Compound & Symmetry & System & Functional & Remark & Result \\
\hline
hexagonal ReB2 & P63/mmc & +1% uniaxial strain along [1-100] & r2SCAN meta-GGA & - & density of electronic states g(E) within roughly 0.2 eV on either side of the Fermi level 0.197 states/eV per atom; elastic strain energy 1.761 meV per atom; uniaxial stress (tension positive) 6.157 GPa \\
tantalum tungsten molybdenum sulfide (TaWMoS$_6$) & - & isolated sheet & optB86b-vdW & - & density of electronic states g(E) within roughly 0.2 eV on either side of the Fermi level 0.343 states/eV per atom \\
palladium platinum nickel silicide (PdPtNi$_2$Si$_4$) & Pm & - & WC & - & density of electronic states g(E) within roughly 0.2 eV on either side of the Fermi level 0.264 states/eV per atom \\
Al$_2$Se$_2$Te & R$\bar{3}$m & - & PBE+D3(BJ) & - & density of electronic states g(E) within roughly 0.2 eV on either side of the Fermi level 0.176 states/eV per atom \\
In$_3$O$_4$Br & P4/mmm & under 16 GPa & DFT (PBE) & doubtful & density of electronic states g(E) within roughly 0.2 eV on either side of the Fermi level 0.282 states/eV per atom \\
RhAl2 & Fm-3m & - & WC & - & density of electronic states g(E) within roughly 0.2 eV on either side of the Fermi level 0.478 states/eV per atom; mean Fermi speed 8.043 10⁵ m/s \\
Co2GeSi & Pmn21 & - & DFT (PBEsol) & - & density of electronic states g(E) within roughly 0.2 eV on either side of the Fermi level 0.582 states/eV per atom; spin polarization near the Fermi level -22.56 %; maximum local spin moment 0.290 μ_B \\
Ta-Al compound TaAl & P4/mmm & - & vdW-DF-cx & - & density of electronic states g(E) within roughly 0.2 eV on either side of the Fermi level 0.377 states/eV per atom; mean Fermi speed 5.692 10⁵ m/s \\
sodium indium aluminum chloride (Na$_2$InAlCl$_6$) & P4/mmm & - & DFT (PBEsol) & - & density of electronic states g(E) within roughly 0.2 eV on either side of the Fermi level 0.151 states/eV per atom \\
Ni-Ag-Cu compound NiAg$_2$Cu$_4$ & I4mm & - & DFT (PBE) & - & density of electronic states g(E) within roughly 0.2 eV on either side of the Fermi level 0.358 states/eV per atom \\
ordered Si$_{0.5}$Ge$_{0.5}$ & I$\bar{4}$m2 & - & DFT (PBE) & - & density of electronic states g(E) within roughly 0.2 eV on either side of the Fermi level 0.359 states/eV per atom; mean Fermi speed 13.34 10⁵ m/s \\
Mo2N & R-3m & - & DFT (PBE) & - & density of electronic states g(E) within roughly 0.2 eV on either side of the Fermi level 0.568 states/eV per atom; mean Fermi speed 4.105 10⁵ m/s \\